DFT results

When Cs3Y2USe6 in C2/m is calculated with r2SCAN+rVV10, the electron effective mass m* is 0.50 mₑ.
We ran r2SCAN meta-GGA on Li$_{5}$NCl$_{2}$ in R-3m and found that its electron effective mass m* is 0.48 mₑ.
When SrAsO$_{3}$ in Cm is calculated with r2SCAN meta-GGA, the electron effective mass m* is 1.40 mₑ.
We ran r2SCAN+rVV10 on Rb$_{3}$TiBr$_{7}$ in Cm and found that its electron effective mass m* is 7.60 mₑ.
We ran r2SCAN+rVV10 on Rb$_{2}$KEuCl$_{6}$ in R-3m and found that its electron effective mass m* is 18.00 mₑ.
We ran r2SCAN+rVV10 on RbNaTeCl$_{6}$ in P312 and found that its electron effective mass m* is 2.10 mₑ.
We ran r2SCAN meta-GGA on MgAm$_{2}$(BO$_{3}$)$_{2}$ in C2/m and found that its electron effective mass m* is 1.00 mₑ.
When Ca$_{3}$NCl$_{3}$ in P2$_{1}$/m is calculated with r2SCAN meta-GGA, the electron effective mass m* is 0.74 mₑ.
When NaPdPaTe3 in Cmcm is calculated with r2SCAN+rVV10, the electron effective mass m* is 17.00 mₑ.
We ran r2SCAN+rVV10 on Al$_{2}$AmBr$_{8}$ in P2/c and found that its electron effective mass m* is 0.43 mₑ.
We ran r2SCAN+rVV10 on C$_{21}$H$_{21}$OP in R3 and found that its electron effective mass m* is 2.00 mₑ.
When Ra$_{2}$Te$_{3}$ in P-1 is calculated with r2SCAN+rVV10, the electron effective mass m* is 0.28 mₑ.
When LiAg$_{5}$Cl$_{6}$ in C2/m is calculated with r2SCAN meta-GGA, the electron effective mass m* is 0.32 mₑ.
When NaCrVO5 in C2/c is calculated with r2SCAN+U, the electron effective mass m* is 0.31 mₑ.
We ran r2SCAN+U on AgCoPtO4 in Imma and found that its electron effective mass m* is 1.20 mₑ.
When Cs2Hg2F7 in P-1 is calculated with r2SCAN meta-GGA, the electron effective mass m* is 8.60 mₑ.
We ran r2SCAN meta-GGA on PmBiPa$_{2}$O$_{8}$ in Pmmm and found that its electron effective mass m* is 1.50 mₑ.
When LiScSi$_{2}$O$_{6}$ clinopyroxene in C2/c is calculated with r2SCAN meta-GGA, the electron effective mass m* is 4.20 mₑ.
When Cs$_{2}$NbAtBr$_{5}$ in Fmm2 is calculated with r2SCAN+rVV10, the electron effective mass m* is 1.50 mₑ.
We ran r2SCAN meta-GGA on AgCuCdSiSe4 in I-4 and found that its electron effective mass m* is 0.12 mₑ.
When Ba$_{2}$PAt in R-3m is calculated with r2SCAN+rVV10, the electron effective mass m* is 0.47 mₑ.
When Rb$_{2}$Yb$_{2}$BiP in P4mm is calculated with r2SCAN+rVV10, the electron effective mass m* is 0.72 mₑ.
When Sr$_{3}$CaTa$_{2}$O$_{9}$ in P2$_{1}$/c is calculated with r2SCAN meta-GGA, the electron effective mass m* is 1.10 mₑ.
We ran r2SCAN+U on MnInCl$_{2}$F in P4/mmm and found that its electron effective mass m* is 0.29 mₑ.
When EuH2SiO4 in I-42d is calculated with r2SCAN meta-GGA, the electron effective mass m* is 0.44 mₑ.
When WOF$_{4}$ (tungsten oxytetrafluoride) in I4 is calculated with r2SCAN+rVV10, the electron effective mass m* is 7.00 mₑ.
We ran r2SCAN+rVV10 on KNBr in C2/m and found that its electron effective mass m* is 4.50 mₑ.
We ran r2SCAN meta-GGA on NaMgF3 in Pnma and found that its electron effective mass m* is 0.55 mₑ.
We ran r2SCAN meta-GGA on SrTmCuSe3 in Cmcm, orthorhombic and found that its electron effective mass m* is 0.58 mₑ.
We ran r2SCAN meta-GGA on In$_{2}$Zr$_{3}$OF$_{12}$ in R-3m and found that its electron effective mass m* is 31.00 mₑ.
We ran r2SCAN+U+rVV10 on Tl$_{2}$LaMnBr$_{8}$ in P-1 and found that its electron effective mass m* is 1.80 mₑ.
When rock-salt cesium chloride in Fm-3m is calculated with r2SCAN+rVV10, the electron effective mass m* is 0.42 mₑ.